DFT results

Bi2GaHf6(10-10) surface (P-62m), 13.1 Å film
functional: r2SCAN meta-GGA
work function φ: 3.81 eV

Bi2CaRa2 (Cc), Rb_Ra (5-fold site), 1 in 12
functional: r2SCAN meta-GGA
energy of substitution: 1.74 eV

SnZrO4 (I4_1md)
functional: DFT (PBEsol)
effective mass of electrons: 0.35 mₑ

IrLi2Si3 (P6_3/mmc)
functional: r²SCAN+rVV10
DOS within ~0.4 eV of EF: 0.259 states/eV per atom